According to AM05, KZn2I5 (C2) has a hole mass (harmonic mean over directions) of 1.033 m_e.
According to rev-vdW-DF2, rhombohedral S (R-3) (-0.75% biaxial strain in the (11-20) plane) has an onset of strong absorption (10 per μm) of 2.621 eV, a reflectance at 589 nm of 28.40 %, a refractive index at 589 nm of 3.280, an extinction coefficient at 589 nm of 0.069, a refractive index at 193 nm of 1.752 and an extinction coefficient at 193 nm of 0.577. Experimentally, unstrained S (α, orthorhombic, Fddd) has a refractive index of 2.0377 (at 589 nm, orthorhombic).